According to HSE06-D3(BJ)//r²SCAN+rVV10, the etch step F2(g) → F (near the surface, with no covalent bond to it) + F (on the site's own Si), with none of the surface's bonds parted, where F isn't free, but shares its unpaired electron with O, 2.1 Å away (the first reaction of F2 near the Si-O back bond of (*O)3SiF) on OH-covered SiO<sub>2</sub> (101) surface (α-cristobalite model) with 4.9 (Si-O)3Si-OH groups per nm² (1.63 nm² surface cell) (remark: not checked against measurements) has an initial-state adsorption energy E<sub>ads</sub> (negative values indicate binding) of -0.06 eV. At the RPBE//r²SCAN+rVV10 level, the etch step (*Si)3Si(NH2) + HCl(g) → (*Si)2SiCl(NH2) + *SiH (HCl breaking the Si-Si back bond) on (111) surface of silicon with every outermost atom terminated by a single hydrogen atom (1.15 nm² surface cell) (remark: not checked against measurements) shows a binding energy of the reactant to the surface (negative if bound) of -0.09 eV and an energy change on forming the product from the separated reactants of 0.69 eV.